r2SCAN on HSE06 geometries predicts that W<sub>Zr</sub> in monoclinic ZrO<sub>2</sub> (charge -1, spin 3/2, about C1 symmetry, nucleus: O with 3 Zr at 2.13 to 2.28 Å and 1 W at 2.20 Å, 2.2 Å from the atom with the most spin) (remark: in a test radical the isotropic part was over 25% off the all-electron value) has an isotropic hyperfine parameter a for ¹⁷O of -5.42 MHz and an A<sub>dip</sub>(¹⁷O) (A∥ = A<sub>iso</sub> + 2A_dip) of 1.40 MHz.

HSE gives W<sub>Ge</sub> in diamond-cubic Ge (net spin 2 μB at charge 0 and 1 μB at charge -1) (remark: the spin is unsure; from an extrapolated curve; such barriers missed their lab check, and real ones can be far lower) a classical barrier to electron trapping by the defect in charge state 0, from configuration-coordinate curves of 0.00 eV.